{"compound": "Zr5Ge3N", "space_group": "P63/mcm", "system": "neutral nitrogen vacancy (V_N), 36-atom supercell", "method": "r²SCAN", "density of electronic states g(E) within roughly 0.4 eV on either side of the Fermi level [states/eV per atom]": 0.449}
{"compound": "Zr3Ge2", "space_group": "P4/mbm", "method": "r2SCAN+D3(BJ)", "density of electronic states g(E) within roughly 0.4 eV on either side of the Fermi level [states/eV per atom]": 0.670}
{"compound": "Sc2TeS", "space_group": "P63/mmc", "system": "neutral O interstitial, 32-atom cell", "method": "MS-PBEl", "density of electronic states g(E) within roughly 0.4 eV on either side of the Fermi level [states/eV per atom]": 0.394}
{"compound": "ZrNb2Al", "space_group": "P4/mmm", "system": "tin replacing aluminum (Sn_Al), on 1 of 8 sublattice sites", "method": "PBEsol", "density of electronic states g(E) within roughly 0.4 eV on either side of the Fermi level [states/eV per atom]": 0.928}
{"compound": "Ca2ZnGa3Al4", "space_group": "P-4m2", "system": "tin replacing gallium (Sn_Ga) (4-fold site), on 1 of 12 sublattice sites", "method": "HSE06", "density of electronic states g(E) within roughly 0.4 eV on either side of the Fermi level [states/eV per atom]": 0.198}
{"compound": "YSi2", "space_group": "P6/mmm", "system": "titanium replacing silicon (Ti_Si), on 1 of 24 sublattice sites", "method": "PBEsol", "density of electronic states g(E) within roughly 0.4 eV on either side of the Fermi level [states/eV per atom]": 0.525}
{"compound": "Ta2Nb4C3", "space_group": "Cm", "method": "PBEsol", "density of electronic states g(E) within roughly 0.4 eV on either side of the Fermi level [states/eV per atom]": 0.461}
{"compound": "Y2Ga3Al3", "space_group": "Pmmm", "system": "neutral yttrium vacancy (V_Y), 32-atom supercell", "method": "PBEsol", "density of electronic states g(E) within roughly 0.4 eV on either side of the Fermi level [states/eV per atom]": 0.364}
{"compound": "InAl5N4P2", "space_group": "Cm", "method": "r²SCAN", "density of electronic states g(E) within roughly 0.4 eV on either side of the Fermi level [states/eV per atom]": 0.032}
{"compound": "Fr3Bi", "space_group": "I4/mmm", "method": "PBEsol", "density of electronic states g(E) within roughly 0.4 eV on either side of the Fermi level [states/eV per atom]": 0.605, "modulus of rigidity (Hill average) [GPa]": 4.41, "VRH Young's modulus [GPa]": 11.59, "C11 [GPa]": 12.16, "C12 [GPa]": 9.59, "C44 [GPa]": 9.40}
{"compound": "In8N5As3", "space_group": "P3m1", "system": "lead replacing indium (Pb_In) (site 2 of 8), on 1 of 24 sublattice sites", "method": "OFR2", "density of electronic states g(E) within roughly 0.4 eV on either side of the Fermi level [states/eV per atom]": 0.140}
{"compound": "2Ha-TaSe2", "system": "magnesium replacing tantalum (Mg_Ta), on 1 of 8 sublattice sites", "method": "r2SCAN+D3(BJ)", "remark": "doubtful: the cells may differ in a second way, such as a distortion that only some of them made, so their differences needn't come from the stated change", "density of electronic states g(E) within roughly 0.4 eV on either side of the Fermi level [states/eV per atom]": 0.517}
{"compound": "Nb3Ir", "space_group": "Pm-3n", "system": "Cu substituting for Ir, 1 in 8", "method": "r²SCAN", "density of electronic states g(E) within roughly 0.4 eV on either side of the Fermi level [states/eV per atom]": 0.738}
{"compound": "CoAg2Cu", "space_group": "Cm", "system": "zinc replacing copper (Zn_Cu), on 1 of 9 sublattice sites", "method": "LDA", "density of electronic states g(E) within roughly 0.4 eV on either side of the Fermi level [states/eV per atom]": 0.791, "spin polarization near the Fermi level [%]": -60.84, "net spin magnetic moment per cell [Bohr magnetons]": 14.36, "maximum spin magnetic moment on a single atom [Bohr magnetons]": 1.654}
{"compound": "MnGaGe", "space_group": "P4/nmm", "system": "aluminum replacing gallium (Al_Ga), on 1 of 8 sublattice sites", "method": "HISS", "density of electronic states g(E) within roughly 0.4 eV on either side of the Fermi level [states/eV per atom]": 0.254, "spin polarization near the Fermi level [%]": 3.08, "net spin magnetic moment per cell [Bohr magnetons]": 32.71, "maximum spin magnetic moment on a single atom [Bohr magnetons]": 4.316}
{"compound": "MnCo2Ge", "space_group": "Fm-3m", "system": "Sn substituting for Co, 1 in 16", "method": "PBEsol", "density of electronic states g(E) within roughly 0.4 eV on either side of the Fermi level [states/eV per atom]": 0.431, "spin polarization near the Fermi level [%]": 34.69, "net spin magnetic moment per cell [Bohr magnetons]": 41, "maximum spin magnetic moment on a single atom [Bohr magnetons]": 3.103}